Computed values

NiMnTeS (space group R3m) / r2SCAN+rVV10 / √⟨u²⟩ per Cartesian component for Ni at 0 K: 0.045 Å / √⟨u²⟩ per Cartesian component for Mn at 0 K: 0.051 Å / √⟨u²⟩ per Cartesian component for Te at 0 K: 0.040 Å / √⟨u²⟩ per Cartesian component for S at 0 K: 0.055 Å
orthorhombic CuVO4 (space group Imma), calculated at 600 K / r2SCAN+rVV10 / median phonon group velocity (heat-carrying modes, κ_max direction): 3.5 km/s / median lifetime of the phonons responsible for heat conduction along the easiest heat-flow direction: 0.95 ps
Fd-3m C(110) on C2/m BiSe2(100) / r2SCAN+rVV10 with HSE06 band edges / valence-band edge of C above that of BiSe2: -1.39 eV / conduction-band edge of C above that of BiSe2: 3.22 eV
hexagonal Nb5Si3B (space group P63/mcm), neutral Si vacancy, under silicon-rich conditions / DFT (r2SCAN) (remark: ends as B on Si's site beside a vacancy of B) / formation energy: 1.94 eV
Ir3Se8 (space group R-3), 193Ir Mössbauer spectrum / DFT (r2SCAN) / Ir Mössbauer ΔE_Q: 1.64 mm/s / main component V_zz of the EFG tensor at Ir: 9.58 ×10²¹ V/m² / asymmetry parameter of the electric field gradient at Ir: 0.83
tetragonal Rb2ScSi4O10F (space group I4/m), calculated at 300 K / DFT (r2SCAN) / percentage contribution of four-phonon processes to the scattering of heat-carrying phonons: 11 / tunnelling contribution as a percentage of thermal conductivity: 32
tetragonal TiRuIr2 (space group P4/mmm), Mössbauer hyperfine parameters of 193Ir / DFT (r2SCAN) / Ir Mössbauer ΔE_Q: 1.09 mm/s / main component V_zz of the EFG tensor at Ir: 6.51 ×10²¹ V/m² / asymmetry parameter of the electric field gradient at Ir: 0.74
trigonal SrSnTeO6 (space group P312), Te-on-Sn antisite, growth conditions most conducive to defect formation / r2SCAN with HSE06 band edges (remark: further charges may be stable) / formation energy in the 0 charge state with the Fermi level at the valence band maximum: 0.97 eV